Simulation summary

[r2SCAN] orthorhombic Cu2GaPt5 (space group Pbam): free-carrier plasma frequency = 4.07 eV, √⟨v_F²⟩ = 4.03 ×10⁵ m/s, product of electrical resistivity ρ and carrier mean free path λ = 13.4 ×10⁻¹⁶ Ω m², ωp,min = 3.39 eV, largest principal plasma frequency = 4.39 eV, resistivity scaling figure of merit ρλ for the best axis = 11.5 ×10⁻¹⁶ Ω m²
[r2SCAN+rVV10] K2CrNpSe4 (space group P2/m): heat of formation = -1.4 eV/atom
[r2SCAN] tetragonal AsNiOSi (space group P4/nmm): heat of formation = -0.6 eV/atom
[r2SCAN] tetragonal Ag3AlAu12 (space group P4/mmm): average interband dielectric loss factor ε″ over the 800–2500 nm band = 26